| compound | space group | case | method | net spin moment [μB per atom] | observed |
|---|---|---|---|---|---|
| yttrium cobalt phosphide YCo₂P₂ | I4/mmm | - | HSE12s | 0.4 | - |
| Ta₂Ti₂CN₃ | P3m1 | fixed Ta₂W₂CN₃ cell | PBEsol+SOC | 0.2 | - |
| TiPtS2Te2 | P3m1 | - | rVV10 | 0.0 | - |
| Mn-Au compound MnAu₅ | Cmmm | - | PBEsol+SOC | 0.7 | - |
| cobalt ruthenium silicide Co₂RuSi₂ | I4/mmm | +2% equibiaxial strain in (001) | optB88-vdW | 0.1 | - |
| BaCoSiO₆ | P312 | fixed BaIrSiO₆ cell | DFT-HSE06 | 0.3 | - |
| vanadium tin selenide VSn₃Se₈ | P2/m | - | DFT-r2SCAN | 0.1 | - |
| zirconium cobalt nickel silicide ZrCoNiSi₂ | I-4m2 | - | MS-PBEl | 0.3 | - |
| TiAu2 | I4/mmm | -1.2% biaxial strain in the (100) plane | DFT (LDA) | 0.1 | - |
| CrSbF6 | R-3 | +4.5% shear strain between [1-100] and [0001] | r2SCAN+rVV10 | 0.4 | - |
| hexagonal close-packed Ni | - | - | r2SCAN+SOC | 0.7 | Ni (fcc, Fm-3m): saturation moment per atom 0.604 μB (0 K) |
| barium iridium palladium oxide BaIrPdO₆ | P312 | - | DFT (LDA) | 0.3 | - |